First-principles data

reaction Al(dmap)(CH3)* → Al(dmap)* + CH3* on Al/Ni-terminated NiAl(110) precovered with 3.2 Al(CH3) per nm², 0.94 nm² cell, dmap: 1-dimethylamino-2-propoxide by rev-vdW-DF2 (remark: this method missed its lab check on clean surfaces' barriers) → barrier height from the adsorbed reactant to the transition state 1.09 eV, reverse barrier referenced to the products adsorbed separately 0.48 eV, transition-state energy relative to that on the clean surface, both referenced to the gas phase 0.03 eV
decomposition of surface-bound SiHF₂ to surface-bound SiHF and fluorine adatom on Pt(111) by RPBE//rev-vdW-DF2 → barrier height from the adsorbed reactant to the transition state 1.82 eV
reaction Cu(hfac)(cod)* → Cu(hfac)* + cod* on Al-terminated θ-CuAl2(001) precovered with 1.6 hfac per nm², 1.83 nm² cell, cod: 1,5-cyclooctadiene, hfac: hexafluoroacetylacetonate by rev-vdW-DF2 (remark: this method missed its lab check on clean surfaces' barriers; the surface itself rearranges; the layer rearranges into a higher form than its reference, and a lower one may exist; an adsorbed state may be short-lived; it may split as it lands; the barrier may be far too high, as the path may not begin at the reactant's lowest pose; further bonds break past the saddle) → barrier height from the adsorbed reactant to the transition state 1.37 eV
the reaction Hf(NH2)CpCl* → HfCp(NH)Cl* + H* on Hf/N-terminated HfN(100) by optB88-vdW//rev-vdW-DF2 (remark: the same calculation in rev-vdW-DF2 missed its lab check; the barrier may be too low, as DFT didn't follow the whole path) → barrier height from the adsorbed reactant to the transition state 0.97 eV